First-principles data

crystal & symmetry & case & theory & theoretical bandgap [eV] \\
\hline
cubic In$_3$S$_4$ & P$\bar{4}$3m, no. 215 & - & HSE12s & 0.00 \\
hexagonal C$_2$Cr & P6/mmm, no. 191 & lattice fixed to that of CrB$_2$ & r2SCAN & 0.00 \\
monoclinic F$_2$H$_4$MnO$_2$ & C2/m, no. 12 & lattice fixed to that of H$_4$CuO$_2$F$_2$ & PBEsol+DMFT & 5.28 \\
CaFeIrGe2 & F222 & I-4m2 order & HSE06 & 0.00 \\
orthorhombic BiSbSe$_5$Sn$_2$ & Cmc2$_1$, no. 36 & - & HSE06 & 0.42 \\
cubic Co$_2$P & Fm$\bar{3}$m, no. 225 & - & HSE06 & 0.00 \\
K2BaSiSe4 & I-42m & - & HSE06 & 3.17 \\
orthorhombic CdS$_3$SeZn$_3$ & Amm2, no. 38 & - & HSE06@PBE & 2.04 \\